Ge$_{2}$P$_{2}$S$_{6}$ in P2$_{1}$/c, start: r²SCAN by G0W0 from r²SCAN → least direct gap by G0W0 from r2SCAN 3.44 eV, excess of the least direct gap over the band gap by G0W0 from r2SCAN 0.21 eV
Na2CdO2 in Pbcn by G0W0 from r²SCAN → least direct gap by G0W0 from r2SCAN 2.89 eV, excess of the least direct gap over the band gap by G0W0 from r2SCAN 0.00 eV
Li$_{2}$Cd$_{3}$SiAs$_{4}$ in I-42m, start: r²SCAN by G0W0 from r²SCAN → least direct gap by G0W0 from r2SCAN 0.65 eV, excess of the least direct gap over the band gap by G0W0 from r2SCAN 0.00 eV
cesium triiodogermanate in R3m by G0W0 from r²SCAN → least direct gap by G0W0 from r2SCAN 1.43 eV, excess of the least direct gap over the band gap by G0W0 from r2SCAN 0.00 eV [measured: band gap 1.6 eV]
HfSnS$_{3}$ in Pnma, start: r²SCAN by G0W0 from r²SCAN → least direct gap by G0W0 from r2SCAN 2.22 eV, excess of the least direct gap over the band gap by G0W0 from r2SCAN 0.00 eV
wolframite-type scandium orthotantalate by G0W0 from r²SCAN → least direct gap by G0W0 from r2SCAN 6.29 eV, excess of the least direct gap over the band gap by G0W0 from r2SCAN 0.00 eV
RhPS in P2$_{1}$3 by G0W0 from r²SCAN → least direct gap by G0W0 from r2SCAN 2.37 eV, excess of the least direct gap over the band gap by G0W0 from r2SCAN 0.25 eV
ordered Mg$_{0.5}$Cd$_{0.5}$O in Pna2$_{1}$, start: r²SCAN by G0W0 from r²SCAN → least direct gap by G0W0 from r2SCAN 3.37 eV, excess of the least direct gap over the band gap by G0W0 from r2SCAN 0.00 eV
defect chalcopyrite cadmium gallium telluride by G0W0 from r²SCAN → least direct gap by G0W0 from r2SCAN 2.28 eV, excess of the least direct gap over the band gap by G0W0 from r2SCAN 0.00 eV